CH3Cl(ads) → CH3(ads) + Cl(ads) on the Rh(211) surface was studied in rev-vdW-DF2, where its dTS(C-Cl), breaking bond equals 2.30 Å, its magnitude of the imaginary frequency at the transition state in the rigid-slab approximation equals 393 1/cm, its total net Bader charge of the adsorbed species in the TS geometry equals -0.13 e and its E_ZPE(TS) − E_ZPE(IS) equals -0.08 eV.